Calculated properties

## bare Co(0001), reaction HfCp2Cl2 → Hf(C5H5)2Cl* + Cl* (HfCp2Cl2 = dichlorobis(cyclopentadienyl)hafnium), 0.84 nm² cell
r²SCAN+rVV10 results
remark: crowded by its periodic images
Hf-Cl distance at the transition state (a bond that the reaction breaks): 3.00 Å
lower bound on the transition state's imaginary frequency: 76 cm-1